Calculated properties

Calculations on Ba3TaTi2O9 (P4/mmm) with WC (remark: doubtful: it includes the strain energy of another functional's geometry) yield an enthalpy of formation of -3.34 eV atom⁻¹.

With PBE, we obtain for ordered Cs0.5Na0.5PbI3 (P4/mmm) (remark: doubtful: it includes the strain energy of another functional's geometry) an enthalpy of formation of -0.97 eV atom⁻¹.

Calculations on pyrite-type RuSe2 with LDA yield an enthalpy of formation of -0.51 eV atom⁻¹. In the lab, it shows a formation enthalpy of -161.5 kJ/mol, or -0.5579 eV/atom (pyrite type, 298 K).

Calculations on Ti2P2As3Cl3 (Cm) with PET-OMat-S (machine-learned potential) (remark: doubtful: it includes the strain energy of another functional's geometry) yield an enthalpy of formation of -0.62 eV atom⁻¹.

With PBEsol, we obtain for Ba2ZrPbO6 (P4/mmm) an enthalpy of formation of -2.59 eV atom⁻¹.

Calculations on AuIn (Pm-3m) with PBE+D3 yield an enthalpy of formation of -0.09 eV atom⁻¹. As measured, AuIn (phase not stated) has a formation enthalpy of -10.8 kcal/mol, or -0.234 eV/atom (298.15 K).

Calculations on ordered Sb2S1.5Te1.5 (Immm) with PET-OMat-S (machine-learned potential) yield an enthalpy of formation of 0.10 eV atom⁻¹.

Calculations on ordered Ga0.5Al0.5P0.5Sb0.5 (P3m1) with PBE yield an enthalpy of formation of -0.26 eV atom⁻¹.

Calculations on Mn5Ge3 (P63/mcm) with WC (remark: doubtful: it includes the strain energy of another functional's geometry) yield an enthalpy of formation of -0.10 eV atom⁻¹.

With PET-OMat-S (machine-learned potential), we obtain for CoPd (Fd-3m) an enthalpy of formation of 0.10 eV atom⁻¹.

With PBE, we obtain for RuTiS4 (Cmmm) (remark: doubtful: it includes the strain energy of another functional's geometry) an enthalpy of formation of -0.64 eV atom⁻¹.

Calculations on Pb3SnTi2O9 (P4/mmm) with r²SCAN yield an enthalpy of formation of -2.19 eV atom⁻¹.

Calculations on Hf2CB (R-3m) with r²SCAN (remark: doubtful: it includes the strain energy of another functional's geometry) yield an enthalpy of formation of -0.81 eV atom⁻¹.

With PBE, we obtain for ordered Ta0.5Nb0.5C (P4/mmm) an enthalpy of formation of -0.64 eV atom⁻¹.

With PBEsol, we obtain for Mg4Se3Te (P3m1) an enthalpy of formation of -1.10 eV atom⁻¹.

Calculations on ZrGeSi2O8 (Pm) with SevenNet-0 (machine-learned potential) yield an enthalpy of formation of -2.46 eV atom⁻¹.

Calculations on BePbN2 (P-6m2) with PBE+D3(BJ) yield an enthalpy of formation of 1.24 eV atom⁻¹.

With r²SCAN, we obtain for Pb2CdSn2Te5 (P4mm) an enthalpy of formation of -0.18 eV atom⁻¹.

With PBE+D3, we obtain for Al4In4Sb5As3 (P3m1) (remark: doubtful: it includes the strain energy of another functional's geometry) an enthalpy of formation of -0.16 eV atom⁻¹.

With r²SCAN, we obtain for CrAsO4 (Cmcm) (remark: not the ground state) an enthalpy of formation of -1.78 eV atom⁻¹. Experimentally, CrAsO4 (phase not stated) has a formation enthalpy of -1062.1 kJ/mol, or -1.8347 eV/atom (298.15 K).

With PET-OMat-S+D3(BJ) (machine-learned potential), we obtain for a two-dimensional (2D) nanosheet of ZrSSe an enthalpy of formation of -1.40 eV atom⁻¹.

With rVV10, we obtain for ZrSnTe4 (P-3m1) an enthalpy of formation of -0.44 eV atom⁻¹.

Calculations on ordered Mo0.5W0.5PBr (P-6m2) with PBE+D3(BJ) yield an enthalpy of formation of -0.02 eV atom⁻¹.

Calculations on K2NiF4-type Ca2GeO4 with PBE (remark: doubtful: it includes the strain energy of another functional's geometry) yield an enthalpy of formation of -2.42 eV atom⁻¹.